With optB88-vdW//rev-vdW-DF2, we obtain for atomic Cl adsorbed on Ni-terminated δ-Ni2Si(100) (axes b < a < c) (remark: the same calculation in rev-vdW-DF2 missed its lab check on binding energies) a Gibbs adsorption energy within the harmonic approximation at 200 °C and 10 Pa of -2.51 eV, a Gibbs adsorption energy within the harmonic approximation at 300 °C and 10 Pa of -2.30 eV and a Gibbs adsorption energy within the harmonic approximation at 400 °C and 10 Pa of -2.09 eV.